Relaxed structures from a DFT study of interstitial Ar in Bi3SbTe6 (R-3m)

They can include metastable forms and reference structures, such as a clean host or a free molecule. Learned potentials proposed many of the starting structures, and made any amorphous part.

A periodic cell (ArBi18Sb6Te36, charge +3, net moment 1 μB), relaxed in HSE06:
61
Lattice="-4.3691 -2.5225 -10.4233 8.7383 5.045 -10.4233 0 -15.1351 0" pbc="T T T"
Sb 4.425 -7.629 -18.827
Bi 4.393 -0.026 -18.848
Te 2.164 -13.819 -17.199
Te 2.29 -6.366 -17.201
Te 4.432 -10.026 -17.086
Te 4.446 -2.573 -17.149
Te 2.274 -8.778 -14.255
Te 4.387 -5.085 -14.289
Te 4.415 2.522 -14.287
Te 0.095 -12.691 -14.248
Te 6.499 -8.767 -14.157
Te -0.042 -5.039 -14.219
Te 6.616 -1.227 -14.237
Te 2.169 -1.166 -14.046
Bi 6.678 -3.813 -12.665
Bi -2.046 -11.382 -12.636
Bi 2.253 -11.314 -12.58
Sb 4.398 -7.447 -12.612
Bi 2.184 -3.795 -12.551
Bi 0.035 -7.569 -12.51
Bi -2.23 -3.844 -12.458
Bi 4.464 0.047 -12.481
Bi 6.541 3.74 -12.527
Sb 0.101 -15.047 -12.368
Te 2.234 -13.832 -10.457
Te -4.29 -10.185 -10.461
Te 0.037 -10.073 -10.504
Te -2.205 -6.353 -10.5
Te 2.169 -6.301 -10.48
Te 6.568 -6.296 -10.479
Te -0.057 -2.576 -10.532
Te 4.453 -2.572 -10.519
Te 6.603 1.279 -10.466
Te -2.17 -13.849 -10.434
Te 4.395 -10.03 -10.408
Bi 2.204 -1.497 -8.896
Bi 6.891 -1.453 -8.65
Sb 4.409 -12.228 -8.639
Bi 0.027 -12.522 -8.496
Sb -0.05 -5.154 -8.506
Bi -2.26 -1.349 -8.493
Bi -2.113 -8.85 -8.398
Bi 2.176 -8.736 -8.382
Bi 6.6 -8.726 -8.354
Bi 4.419 -5.139 -8.449
Te 2.109 -3.892 -6.936
Te 2.278 -11.298 -6.789
Te -2.11 -3.846 -6.755
Te -2.211 -11.377 -6.723
Te -0.002 -7.491 -6.68
Te 4.376 -7.55 -6.611
Ar 5.163 0.37 -6.588
Te -0.327 -14.885 -6.541
Te 2.113 -0.757 -5.907
Te 0.071 -10.11 -3.908
Te 2.136 -6.274 -3.795
Te -0.057 -2.675 -3.722
Te 2.296 -13.776 -3.587
Sb 0.003 -5.066 -2.061
Bi 0.013 -12.551 -2.011
Te 0 -15.107 -0.004

A periodic cell (ArBi18Sb6Te36, charge +4), relaxed in DD-RSH-CAM:
61
Lattice="-4.3691 -2.5225 -10.4233 8.7383 5.045 -10.4233 0 -15.1351 0" pbc="T T T"
Sb 4.458 -7.633 -18.824
Bi 4.371 -0.023 -18.828
Te 2.124 -13.843 -17.172
Te 2.323 -6.368 -17.186
Te 4.422 -10.034 -17.056
Te 4.427 -2.565 -17.098
Te 0.089 -12.672 -14.314
Te 2.261 -8.745 -14.303
Te 4.395 -5.064 -14.317
Te 6.65 -1.211 -14.252
Te 4.42 2.543 -14.323
Te 6.484 -8.77 -14.193
Te -0.035 -5.045 -14.187
Te 2.208 -1.17 -14.117
Bi 6.696 -3.824 -12.681
Bi -2.045 -11.39 -12.639
Bi 2.243 -11.279 -12.632
Sb 4.383 -7.432 -12.62
Sb 0.121 -15.049 -12.469
Bi 6.506 -11.366 -12.492
Bi 0.049 -7.585 -12.49
Bi 2.212 -3.778 -12.55
Bi 4.469 0.073 -12.51
Bi -2.254 -3.867 -12.415
Te 2.18 -13.818 -10.56
Te -2.159 -13.863 -10.467
Te 0.028 -10.087 -10.481
Te 2.178 -6.279 -10.464
Te 6.583 -6.31 -10.493
Te 4.476 -2.568 -10.55
Te -0.02 -2.532 -10.515
Te -4.265 -10.19 -10.437
Te 8.722 -10.058 -10.423
Te 4.365 -10.006 -10.411
Te -2.154 -6.343 -10.405
Te 6.586 1.28 -10.446
Bi 2.235 -1.401 -8.974
Sb 4.399 -12.224 -8.635
Bi 6.895 -1.433 -8.624
Bi 0.026 -12.545 -8.474
Sb -0.115 -5.111 -8.516
Bi 4.492 -5.107 -8.48
Bi -2.266 -1.323 -8.477
Bi 2.168 -8.717 -8.355
Bi -2.103 -8.861 -8.346
Bi 6.585 -8.737 -8.333
Te 2.17 -3.785 -6.896
Te 2.266 -11.307 -6.759
Te -2.196 -11.406 -6.671
Te -2.137 -3.823 -6.724
Te 0 -7.454 -6.639
Te 4.382 -7.525 -6.588
Ar 5.059 0.349 -6.592
Te -0.284 -14.963 -6.524
Te 2.111 -1.054 -5.801
Te 0.083 -10.107 -3.959
Te 2.141 -6.254 -3.799
Te -0.077 -2.677 -3.667
Te 2.248 1.24 -3.702
Bi 0.01 -12.569 -2.067
Sb -0.017 -5.11 -2.059

A periodic cell (ArBi18Sb6Te36, charge +2), relaxed in DD-RSH-CAM:
61
Lattice="-4.3691 -2.5225 -10.4233 8.7383 5.045 -10.4233 0 -15.1351 0" pbc="T T T"
Te 4.354 -12.582 -20.824
Sb 4.367 -7.644 -18.796
Bi 4.382 -0.044 -18.826
Te 2.271 -6.326 -17.175
Te 4.549 -2.612 -17.205
Te 2.13 -13.899 -17.142
Te 4.453 -10.041 -17.064
Ar 1.238 -2.53 -16.761
Te 0.091 -12.729 -14.272
Te 2.278 -8.794 -14.251
Te 4.365 -5.14 -14.256
Te -0.074 -5.034 -14.318
Te 4.408 2.486 -14.311
Te 6.516 -8.774 -14.159
Te 6.577 -1.256 -14.239
Te 2.143 -1.118 -13.972
Bi -2.027 -11.374 -12.679
Bi 2.248 -11.37 -12.567
Bi -2.251 -3.817 -12.581
Bi 2.128 -3.807 -12.563
Bi 6.648 -3.812 -12.644
Bi 6.556 3.717 -12.595
Bi 0.038 -7.532 -12.531
Sb 4.365 -7.5 -12.55
Bi 4.455 0.043 -12.417
Sb 0.016 -15.092 -12.317
Te 0.073 -10.082 -10.551
Te -0.167 -2.626 -10.63
Te -4.24 -10.183 -10.541
Te -2.215 -6.332 -10.544
Te 2.162 -6.279 -10.485
Te 4.422 -2.575 -10.483
Te 6.613 1.277 -10.458
Te -2.199 -13.823 -10.402
Te 2.205 -13.835 -10.444
Te 6.485 -6.304 -10.375
Te 4.405 -10.175 -10.339
Bi 2.133 -1.54 -8.828
Bi 6.925 -1.454 -8.756
Sb 4.248 -12.421 -8.496
Bi -2.054 -8.831 -8.496
Bi -2.261 -1.344 -8.544
Bi -0.061 -12.528 -8.442
Bi 2.202 -8.739 -8.398
Sb -0.032 -5.116 -8.427
Bi 4.369 -5.121 -8.353
Bi 6.562 -8.799 -8.324
Te 2.212 -11.249 -6.752
Te 2.052 -3.831 -6.804
Te -2.247 -11.332 -6.721
Te 0.008 -7.497 -6.671
Te -2.135 -3.826 -6.731
Te 4.357 -7.569 -6.551
Te -0.117 -14.94 -6.531
Te 2.617 0.139 -6.488
Te 0.041 -10.121 -3.893
Te 2.152 -6.27 -3.851
Te -0.075 -2.648 -3.901
Te 2.18 -13.705 -3.545
Sb 0.039 -5.027 -2.118
Bi -0.049 -12.538 -1.94

A periodic cell (ArBi18Sb6Te36), relaxed in DD-RSH-CAM:
61
Lattice="-4.3691 -2.5225 -10.4233 8.7383 5.045 -10.4233 0 -15.1351 0" pbc="T T T"
Bi 4.387 -0.034 -18.965
Sb 4.349 -7.606 -18.794
Te 1.963 -13.89 -17.325
Te 4.311 -2.707 -17.262
Te 4.382 -10.043 -17.086
Te 2.213 -6.36 -17.086
Ar 4.378 0.019 -15.646
Te -0.02 -5.074 -14.295
Te 0.011 -12.702 -14.177
Te 2.25 -8.799 -14.211
Te 6.531 -8.78 -14.193
Te 4.362 -5.098 -14.196
Te 4.419 -12.421 -13.996
Te 1.952 -1.295 -14
Te 6.767 -1.251 -13.95
Bi -2.159 -11.36 -12.504
Bi 0.053 -7.561 -12.519
Sb 4.393 -7.532 -12.485
Bi 2.123 -3.856 -12.452
Bi -2.154 -3.783 -12.502
Sb -0.087 -15.143 -12.404
Bi 2.179 -11.306 -12.416
Bi 6.612 -11.261 -12.376
Bi 6.6 -3.817 -12.437
Bi 4.35 0.032 -12.314
Te 2.099 -13.906 -10.469
Te 2.244 -6.375 -10.453
Te 4.301 -2.566 -10.469
Te -4.299 -17.613 -10.38
Te -2.239 -13.804 -10.41
Te -4.352 -10.12 -10.427
Te -0.005 -10.086 -10.424
Te 4.351 -10.058 -10.421
Te -2.104 -6.276 -10.386
Te 6.556 -6.311 -10.426
Te 0.002 -2.523 -10.431
Te 6.554 1.26 -10.423
Sb 4.263 -12.614 -8.482
Sb 0.091 -5.033 -8.461
Bi 6.497 -1.35 -8.468
Bi -2.116 -16.321 -8.407
Bi -2.185 -8.869 -8.425
Bi 6.506 -8.8 -8.41
Bi 2.156 -1.262 -8.35
Bi -0.054 -12.616 -8.339
Bi 2.156 -8.818 -8.349
Bi 4.358 -5.106 -8.348
Te -1.937 -3.745 -6.868
Te 2.208 -11.386 -6.672
Te -0.011 -7.472 -6.678
Te 4.375 0.071 -6.723
Te 0.022 -15.105 -6.563
Te -2.252 -11.38 -6.643
Te 4.355 -7.581 -6.575
Te 2.172 -3.812 -6.65
Te 0.014 -10.077 -3.855
Te 2.199 -13.848 -3.787
Te 2.155 -6.269 -3.759
Te -0.007 -2.592 -3.703
Bi 0.016 -12.552 -2.085
Sb 0.1 -5.04 -1.948

A periodic cell (ArBi18Sb6Te36, charge +1, net moment 1 μB), relaxed in DD-RSH-CAM:
61
Lattice="-4.3691 -2.5225 -10.4233 8.7383 5.045 -10.4233 0 -15.1351 0" pbc="T T T"
Sb 4.459 -7.618 -18.909
Bi 4.223 -0.02 -18.924
Te 2.04 -13.846 -17.194
Te 2.342 -6.342 -17.216
Te 4.437 -10.005 -17.148
Te 4.304 -2.475 -17.077
Te 5.938 1.33 -16.712
Te -0.003 -12.346 -14.442
Te 2.192 -1.081 -14.395
Te 6.543 -8.755 -14.264
Te 4.434 -5.104 -14.303
Te 0.042 -5.005 -14.346
Te 2.241 -8.741 -14.189
Te 6.55 -1.198 -14.155
Te 4.269 -12.425 -14.125
Sb 0.034 -14.74 -12.993
Bi -2.281 -3.792 -12.678
Bi 2.422 -3.774 -12.674
Bi 6.534 -11.18 -12.452
Bi 0.039 -7.511 -12.487
Bi 6.577 -3.747 -12.5
Bi 4.325 0.116 -12.522
Bi -2.214 -11.353 -12.426
Bi 2.159 -11.241 -12.385
Sb 4.319 -7.516 -12.437
Ar 0.05 -1.978 -11.152
Te 2.294 -6.233 -10.619
Te -2.126 -13.923 -10.481
Te 2.113 -13.863 -10.469
Te 4.351 -9.99 -10.47
Te 6.584 -6.276 -10.482
Te -2.212 -6.218 -10.513
Te 4.299 -2.444 -10.484
Te 6.49 1.306 -10.452
Te -0.084 -10.015 -10.4
Te -4.283 -2.5 -10.448
Te 0.22 -3.901 -8.738
Sb 4.271 -12.569 -8.469
Bi 4.489 -4.981 -8.491
Bi -0.031 -12.641 -8.449
Bi -2.271 -8.793 -8.427
Bi 2.175 -8.755 -8.434
Bi 6.582 -8.772 -8.426
Bi 6.522 -1.205 -8.405
Bi -2.079 -1.502 -8.172
Bi 2.173 -1.297 -8.131
Te 2.206 -11.291 -6.752
Te -2.25 -11.358 -6.739
Te 4.398 -7.47 -6.731
Te 4.397 0.216 -6.673
Te -0.07 -7.767 -6.591
Te -0.016 -15.091 -6.49
Te 2.769 -3.569 -6.292
Sb -0.158 -4.901 -6.187
Te 2.215 -13.753 -3.949
Te -0.009 -10.087 -3.803
Te -0.053 -2.513 -3.776
Te 2.108 -6.252 -3.676
Bi 0.019 -12.58 -2.122
Sb 0.091 -4.993 -1.886
Te -0.025 -7.518 -0.065

A periodic cell (ArBi18Sb6Te36, charge +3, net moment 1 μB), relaxed in DD-RSH-CAM:
61
Lattice="-4.3691 -2.5225 -10.4233 8.7383 5.045 -10.4233 0 -15.1351 0" pbc="T T T"
Sb 4.422 -7.627 -18.82
Bi 4.394 -0.023 -18.835
Te 2.164 -13.826 -17.172
Te 2.285 -6.358 -17.175
Te 4.434 -10.027 -17.059
Te 4.438 -2.571 -17.118
Te 0.097 -12.693 -14.273
Te 2.271 -8.775 -14.285
Te 4.386 -5.077 -14.318
Te 6.615 -1.23 -14.267
Te 4.413 2.522 -14.32
Te 6.5 -8.77 -14.18
Te -0.044 -5.037 -14.239
Te 2.171 -1.162 -14.067
Bi 6.678 -3.815 -12.678
Bi -2.05 -11.384 -12.649
Bi 2.254 -11.31 -12.593
Sb 4.395 -7.443 -12.616
Bi 2.187 -3.79 -12.56
Bi 0.033 -7.572 -12.521
Bi -2.232 -3.841 -12.455
Bi 4.467 0.046 -12.493
Bi 6.537 3.744 -12.534
Sb 0.104 -15.044 -12.367
Te 2.238 -13.822 -10.461
Te -4.283 -10.192 -10.461
Te 0.034 -10.068 -10.505
Te -2.206 -6.358 -10.499
Te 2.172 -6.306 -10.48
Te 6.565 -6.299 -10.478
Te -0.054 -2.578 -10.528
Te 4.463 -2.58 -10.528
Te 6.603 1.278 -10.462
Te -2.173 -13.846 -10.434
Te 8.73 -10.062 -10.428
Te 4.395 -10.014 -10.414
Bi 2.212 -1.481 -8.883
Sb 4.413 -12.235 -8.643
Bi 6.883 -1.448 -8.644
Bi 0.025 -12.523 -8.487
Sb -0.051 -5.156 -8.504
Bi -2.254 -1.345 -8.485
Bi -2.117 -8.851 -8.385
Bi 2.178 -8.742 -8.369
Bi 4.416 -5.135 -8.436
Bi 6.597 -8.73 -8.343
Te 2.105 -3.887 -6.92
Te 2.283 -11.31 -6.765
Te -2.21 -11.379 -6.694
Te -0.003 -7.492 -6.651
Te -2.108 -3.844 -6.73
Te 4.375 -7.549 -6.576
Ar 5.152 0.37 -6.592
Te -0.319 -14.892 -6.533
Te 2.129 -0.777 -5.882
Te 0.074 -10.114 -3.946
Te 2.134 -6.273 -3.822
Te -0.056 -2.677 -3.736
Te 2.302 -13.771 -3.6
Sb -0.001 -5.072 -2.062
Bi 0.011 -12.55 -2.02
